compound	space group	case	theory	atomic volume [Å^3/atom]
Pt₂Si₃	P6₃/mmc	under 12 GPa pressure	PET-OMat-S (machine-learned potential)	15.2
TaMo₃Se₈	P6̄m2	(0001) biaxial strain, ε = +1.6%	rev-vdW-DF2	21.4